GAM gives the neutral $\mathrm{V_{Nb}}$ defect (site 3 of 3) in Nb$_3$MoS$_7$Se (R3m) (36-atom cell, from the pure elements) (remark: doubtful: it includes the strain energy of another functional's geometry) a ΔE$_f$ of 4.66 eV.

PBEsol predicts that the neutral $\mathrm{B_{i}}$ defect in BaCa$_3$Pd (Pm$\bar{3}$m) (40-atom cell, from the pure elements) has a ΔE$_f$ of 1.56 eV.

PET-OMat-S (machine-learned potential) gives the neutral $\mathrm{As_{Sb}}$ defect (site 2 of 3) in ordered In$_{0.875}$Ga$_{0.125}$As$_{0.625}$Sb$_{0.375}$ (Pm) (32-atom cell, from the pure elements) a ΔE$_f$ of -0.28 eV.

vdW-DF2 predicts that the neutral $\mathrm{V_{P}}$ defect (site 5 of 5) in Ba$_2$P$_7$Br (P2$_1$/m) (40-atom cell, from the pure elements) (remark: doubtful: it includes the strain energy of another functional's geometry) has a ΔE$_f$ of 1.28 eV.

r2SCAN+D3(BJ)-ATM predicts that the neutral $\mathrm{V_{Ba}}$ defect in BaMg$_2$As$_2$O$_8$ (R$\bar{3}$) (52-atom cell, from the pure elements) has a ΔE$_f$ of 12.17 eV.

r2SCAN+SOC predicts that the neutral $\mathrm{V_{Al}}$ defect (next to 8 Al, 2 Mo and 2 Ta) in TaMoCuAl$_8$ (Cm) (33-atom cell, from the pure elements) has a ΔE$_f$ of 2.04 eV.

r2SCAN+rVV10 gives a neutral Zn vacancy in Zn2TiO4 (Fd-3m) (28-atom cell, from the pure elements) a ΔE$_f$ of 6.16 eV.

rev-vdW-DF2 predicts that the neutral $\mathrm{V_{Sr}}$ defect (site 1 of 5) in ordered Sr$_{1.25}$Ca$_{0.75}$Si (Pm) (24-atom cell, from the pure elements) (remark: doubtful: it includes the strain energy of another functional's geometry) has a ΔE$_f$ of 2.93 eV.

PBEsol predicts that the neutral $\mathrm{V_{Mo}}$ defect in TiNbMo$_2$Al$_{12}$ (I4/mmm) (32-atom cell, from the pure elements) has a ΔE$_f$ of 1.52 eV.

r2SCAN predicts that a neutral N vacancy in Zr2N2Te (P-3m1) (30-atom cell, from the pure elements) has a ΔE$_f$ of 3.22 eV.

r2SCAN+SOC predicts that the neutral $\mathrm{V_{Pd}}$ defect (next to 6 Pd and 6 Pt) in Pt$_4$Pd$_3$ (Immm) (35-atom cell, Pd-rich) (remark: doubtful: it includes the strain energy of another functional's geometry) has a ΔE$_f$ of 1.19 eV.

r2SCAN predicts that the neutral $\mathrm{V_{Ga}}$ defect in Mg$_5$Ga$_4$Al$_4$ (P$\bar{1}$) (26-atom cell, from the pure elements) has a ΔE$_f$ of 1.01 eV.